First-principles data

r2SCAN meta-GGA gives monoclinic CaH6KN3 [P2_1/c, #14] an elastic tensor component C11 of 20.9 GPa, an elastic tensor component C12 of 8.0 GPa, an elastic tensor component C13 of 14.8 GPa, an elastic tensor component C22 of 27.2 GPa, an elastic tensor component C23 of 13.7 GPa and an elastic tensor component C33 of 67.7 GPa.

r2SCAN+rVV10 predicts that CaBi3 [Cmcm] has an interband part of Im ε(ω) at a photon energy of 0.5 eV of 122, an interband part of Im ε(ω) at a photon energy of 0.75 eV of 66, an interband part of Im ε(ω) at a photon energy of 1 eV of 36, an interband part of Im ε(ω) at a photon energy of 1.25 eV of 24, an interband part of Im ε(ω) at a photon energy of 1.5 eV of 20 and an interband part of Im ε(ω) at a photon energy of 2 eV of 16.

r2SCAN meta-GGA gives trigonal AlInNi4Zr2 [P-3m1, #164] an elastic tensor component C11 of 252 GPa, an elastic tensor component C12 of 117 GPa, an elastic tensor component C13 of 107 GPa, an elastic tensor component C33 of 229 GPa, an elastic tensor component C44 of 56.7 GPa and an elastic tensor component C14 of 2.9 GPa.

r2SCAN meta-GGA predicts that Sc2Ir3Al [Cmmm] has an Al NQCC (absolute value) of 3.10 MHz and a highest nuclear quadrupole resonance frequency of aluminum of 0.835 MHz.

r2SCAN meta-GGA predicts that monoclinic Ag2F6NaZn [P2_1/c, #14] has a local magnetic moment on Ag of 0.32 μB.

r2SCAN meta-GGA predicts that tetragonal HfPd14V [P4/mmm, #123] has a μ0M of 0.070 T and a DOS spin polarization at EF of 15 %.

r2SCAN meta-GGA predicts that rhombohedral Al9Ni3Y [R32, #155] has a number of electrons per f.u. not assigned to any atom of 0.54.

r2SCAN meta-GGA gives monoclinic Nb4TaZr [C2/m, #12] a width of the photon-energy range with hyperbolic dispersion of 0.00 eV and a mean interband ε″ (800–2500 nm) of 40.